Simulation summary

Within r²SCAN, oP10-B4Fe (-1.5% (001) biaxial strain) is found to have a longest B bond length in the first coordination shell of 2.111 Å and a (001) out-of-plane strain of 0.908 %. SbB2NAs2 (space group Imm2) (at 3 GPa) was studied in r2SCAN+D3(BJ), where its longest B bond length in the first coordination shell equals 2.034 Å and its volumetric change equals -3.406 %. Within r²SCAN, orthorhombic B4Ta3 (space group Immm) (+0.75% uniaxial strain parallel to [001]) is found to have a longest B bond length in the first coordination shell of 1.843 Å and a mean transverse normal strain of -0.172 %. Within r²SCAN, orthorhombic B4Cr3 (space group Immm) (at 8 gigapascals) is found to have a longest B bond length in the first coordination shell of 1.737 Å and a volumetric change of -2.346 %. Within r²SCAN, orthorhombic B6Nb5 (space group Cmmm) (+1% uniaxial strain parallel to [010]) is found to have a longest B bond length in the first coordination shell of 1.880 Å and a mean transverse normal strain of -0.208 %. C4H16B5NO11 (space group P1) (-1.5% biaxial strain in the (001) plane) was studied in HSE06+D3, where its longest B bond length in the first coordination shell equals 1.479 Å. orthorhombic BBaF5 (space group Pmn21) (+1.5% (001) biaxial strain) was studied in HSE06, where its longest B bond length in the first coordination shell equals 1.417 Å. Mn3AlB4 (space group Pmmm) was studied in PBEsol, where its longest B bond length in the first coordination shell equals 1.729 Å. Within r²SCAN, monoclinic BCSc6 (space group P2/m) (-0.8% (001) biaxial strain) is found to have a longest B bond length in the first coordination shell of 2.387 Å and a (001) out-of-plane strain of 0.307 %. Within PBEsol, orthorhombic B4CoFe2Ni (space group Amm2) (-0.5% (010) biaxial strain) is found to have a longest B bond length in the first coordination shell of 2.143 Å and a (010) out-of-plane strain of 0.575 %. orthorhombic B6NP5 (space group Pmm2) was studied in HSE06, where its longest B bond length in the first coordination shell equals 1.960 Å. FeB-type BMn was studied in PBEsol, where its longest B bond length in the first coordination shell equals 1.799 Å. Within r²SCAN, orthorhombic As3B2In2Sb (space group Fmm2) (at 0.5 gigapascals) is found to have a longest B bond length in the first coordination shell of 2.367 Å and a volumetric change of -0.667 %. Within r²SCAN, orthorhombic BCU (space group Cmcm) is found to have a longest B bond length in the first coordination shell of 1.575 Å. orthorhombic BCo (space group Pnma) (-0.75% (100) biaxial strain) was studied in r²SCAN, where its longest B bond length in the first coordination shell equals 2.127 Å and its (100) out-of-plane strain equals 0.862 %. Within r2SCAN+rVV10, monoclinic B4N2PSb (space group Cm) (-2% (100) biaxial strain) is found to have a longest B bond length in the first coordination shell of 1.528 Å and a (100) out-of-plane strain of 1.712 %. Within HSE06, orthorhombic B4Mg (space group Pnma) is found to have a longest B bond length in the first coordination shell of 1.819 Å. monoclinic B2Ge2H12N2 (space group P21/c) (at 3 gigapascals) was studied in r2SCAN+rVV10, where its longest B bond length in the first coordination shell equals 1.216 Å and its volumetric change equals -14.43 %. Mn3B4 (space group Immm) (+2% biaxial strain in the (010) plane) was studied in PBEsol, where its longest B bond length in the first coordination shell equals 1.756 Å and its (010) out-of-plane strain equals -1.147 %. monoclinic BPdPt (space group P2/m) (+0.75% (001) biaxial strain) was studied in r²SCAN, where its longest B bond length in the first coordination shell equals 2.187 Å and its (001) out-of-plane strain equals -1.110 %. Within HSE06, orthorhombic As2BGa2P (space group Imm2) (+2% (001) biaxial strain) is found to have a longest B bond length in the first coordination shell of 2.157 Å and a (001) out-of-plane strain of -1.380 %. orthorhombic AsBMnO (space group Pmc21) was studied in PBEsol, where its longest B bond length in the first coordination shell equals 1.388 Å.